Within r2SCAN+rVV10, a shorted metal-ferroelectric-metal structure of Pca2_1 HfO2(001) with O-terminated IrO2(100) as top and bottom electrodes (8 cation planes thick, rutile IrO2 strained to fit the film, abrupt single-domain model, polarization counted from cubic fluorite, polarized from bottom to top, with one O moved from the film's outermost layer into the electrode at the bottom interface, one per 79 Å², neutral cell) (remark: this method missed its lab check; the electrode is strained by up to 5.1%; includes a slide or shear of the stack; the film became distorted at an interface) is found to have an energy to move that O into the electrode of 4.42 eV.